Calculated properties

YMgRh4 (space group F-43m) / r²SCAN / EFG tensor eigenvalue V_zz for Y 0.00 ×10²¹ V/m² / EFG tensor eigenvalue V_zz for Mg 0.00 ×10²¹ V/m² / EFG tensor eigenvalue V_zz for Rh -1.63 ×10²¹ V/m² / η of the EFG at Rh 0.00
Pd3Au2Al4 (space group C2/m) / r²SCAN / E_f -0.63 eV atom⁻¹
K2Cu2Cl5 (space group Ima2) / r2SCAN+U+rVV10 / plasma energy 1.62 eV / v_F,rms 2.98 ×10⁵ m/s / interconnect figure of merit ρλ 84.3 ×10⁻¹⁶ Ω m² / lowest plasma frequency ω_p 0.18 eV / maximum plasma energy ħω_p 2.00 eV / resistivity–mean free path product along the best axis 47.3 ×10⁻¹⁶ Ω m²
Sr6MgTe8O22 (space group P1) / r²SCAN / atomic volume 17.6 Å³/atom